Simulation summary

A neutral missing Pt atom (site 3 of 3) in ordered PtS0.8Se1.2 in P-3m1 (60-atom host supercell, chemical potentials taken from the elemental phases) was studied in rev-vdW-DF2 (remark: doubtful: it includes the strain energy of another functional's geometry), where its E_f equals 3.74 eV.
Within PBEsol, a neutral Ti-on-vanadium antisite (site 4 of 4) in ordered TiV4Ge0.5Si2.5 in P1 (32-atom host supercell, chemical potentials taken from the elemental phases) (remark: doubtful: it relaxed to a cell whose proportions differ from the given one's by over 8%) is found to have an E_f of -0.27 eV.
A neutral Mg-on-Ag antisite in MgY2Ag in Fm-3m (32-atom host supercell, chemical potentials taken from the elemental phases) was studied in r2SCAN, where its E_f equals 0.14 eV.
A neutral missing O atom (site 1 of 4) in MgZn6O7 in Imm2 (28-atom host supercell, chemical potentials taken from the elemental phases) was studied in SevenNet-0 (machine-learned potential), where its E_f equals 5.41 eV.
A neutral La-on-Zn antisite in La3ZnO in Imma (30-atom host supercell, chemical potentials taken from the elemental phases) was studied in r2SCAN+SOC (remark: doubtful: it includes the strain energy of another functional's geometry), where its E_f equals 1.08 eV.
A neutral missing Y atom (14-fold site) in Y3RhZn2 in P4/mmm (24-atom host supercell, chemical potentials taken from the elemental phases) was studied in MACE-MPA-0 (machine-learned potential), where its E_f equals 2.13 eV.
A neutral missing F atom in Na2ThF6 in P-31m (27-atom host supercell, chemical potentials taken from the elemental phases) was studied in PBEsol (remark: doubtful: the cell isn't fully relaxed), where its E_f equals 6.43 eV.
Within r2SCAN+D3(BJ)-ATM, a neutral Sc-on-Zn antisite in Sc4PdZnAl2 in R-3m (32-atom cell, from the pure elements) is found to have an E_f of 1.19 eV.
Within r2SCAN, a neutral La-on-Ba antisite in Ba2LaRuO6 in P-1 (30-atom cell, from the pure elements) (remark: not the ground state) is found to have an E_f of -1.17 eV.
A neutral missing Bi atom in Bi2Pd in Fm-3m (24-atom supercell, Pd-rich conditions) was studied in PET-MAD-S 1.6 (machine-learned potential), where its E_f equals 0.48 eV.
A neutral Al vacancy in Y3AuAl3Si2 in P31m (54-atom cell, from the pure elements) was studied in r2SCAN+SOC (remark: doubtful: it includes the strain energy of another functional's geometry), where its E_f equals 0.70 eV.
Within HSE06, a neutral missing Ba atom (site 1 of 2) in Ba3NiSb2O9 in P-3m1 (30-atom host supercell, chemical potentials taken from the elemental phases) (remark: doubtful: it includes the strain energy of another functional's geometry) is found to have an E_f of 10.91 eV.